Computed values

At the r²SCAN level, Ni<sub>Zn</sub> in tetragonal AlZn<sub>2</sub>Te<sub>4</sub> (P-42m) (1 in 8) shows an average DOS within approximately ±0.4 eV of the Fermi level of 0.500 states/eV per atom.

At the r2SCAN+rVV10 level, Ni<sub>Pd</sub><sup>×</sup> in cubic ZnNiPd<sub>2</sub> (Fm-3m) (32-atom cell) (remark: doubtful: the cells may be in different spin or electronic states, so their differences needn't come from the stated change) shows an average DOS within approximately ±0.4 eV of the Fermi level of 0.645 states/eV per atom, a spin polarisation in the vicinity of the Fermi level of -63.72 %, a total magnetic moment per cell of 7.784 Bohr magnetons and a largest single-site spin moment (m<sub>max</sub>) of 0.942 Bohr magnetons.

At the HSEsol level, v<sub>Fe</sub><sup>×</sup> (next to 4 Al, 2 Fe and 2 Ga) in tetragonal Al<sub>2</sub>GaFe<sub>5</sub> (I4/mmm) (32-atom cell) shows an average DOS within approximately ±0.4 eV of the Fermi level of 0.293 states/eV per atom, a spin polarisation in the vicinity of the Fermi level of -22.30 %, a total magnetic moment per cell of 46.2 Bohr magnetons and a largest single-site spin moment (m<sub>max</sub>) of 2.925 Bohr magnetons.

At the r²SCAN level, v<sub>W</sub><sup>×</sup> (site 2 of 2) in trigonal Co<sub>12</sub>W<sub>2</sub>NbTa (P3m1) (48-atom cell) shows an average DOS within approximately ±0.4 eV of the Fermi level of 0.682 states/eV per atom, a spin polarisation in the vicinity of the Fermi level of -42.78 %, a total magnetic moment per cell of 23.32 Bohr magnetons and a largest single-site spin moment (m<sub>max</sub>) of 1.379 Bohr magnetons.

At the GGA-PBEsol level, awaruite (FeNi<sub>3</sub>) shows an average DOS within approximately ±0.4 eV of the Fermi level of 0.869 states/eV per atom, a spin polarisation in the vicinity of the Fermi level of -59.85 % and a largest single-site spin moment (m<sub>max</sub>) of 2.870 Bohr magnetons. As measured, FeNi3 (Pm-3m) has an ordered moment of 2.97 μB (Cu3Au type, for Fe, ordered, neutron diffraction).

According to r²SCAN, Au substituting for Al in TiCu2Al (Fm-3m) (1 in 8) has an average DOS within approximately ±0.4 eV of the Fermi level of 0.364 states/eV per atom.

According to r²SCAN, a neutral Cu-on-Ag antisite (site 1 of 4) in Ag7Cu (P-1) (24-atom cell) (remark: doubtful: the k-mesh, or the interpolation on it, may be too coarse) has an average DOS within approximately ±0.4 eV of the Fermi level of 0.239 states/eV per atom.

At the rSCAN level, 1T-SiTe<sub>2</sub> (P-3m1) shows an average DOS within approximately ±0.4 eV of the Fermi level of 0.389 states/eV per atom.

At the revTPSS level, v<sub>Cu</sub><sup>×</sup> in tetragonal CuO (P4<sub>2</sub>/mmc) (under +1.5% of biaxial strain in the (001) plane, 32-atom cell) shows an average DOS within approximately ±0.4 eV of the Fermi level of 0.510 states/eV per atom.

At the HSEsol level, v<sub>O</sub><sup>×</sup> (3-fold site) in orthorhombic AgPdO<sub>3</sub> (Cmmm) (30-atom cell) shows an average DOS within approximately ±0.4 eV of the Fermi level of 0.246 states/eV per atom.

At the GGA-PBEsol level, orthorhombic NiRu<sub>6</sub>Ta<sub>5</sub> (Immm) shows an average DOS within approximately ±0.4 eV of the Fermi level of 0.683 states/eV per atom, a polycrystalline shear modulus in the Voigt-Reuss-Hill approximation of 80.30 GPa, a VRH-averaged elastic modulus E of 218.9 GPa, a ν<sub>H</sub> of 0.363, a longitudinal wave speed c<sub>L</sub> in a polycrystal of 5.071 km s⁻¹ and a transverse wave speed c<sub>T</sub> in a polycrystalline solid of 2.353 km s⁻¹.

According to r²SCAN, Ga<sub>i</sub><sup>×</sup> in orthorhombic AlGa<sub>2</sub>Ca (Pnma) (32-atom cell) has an average DOS within approximately ±0.4 eV of the Fermi level of 0.232 states/eV per atom.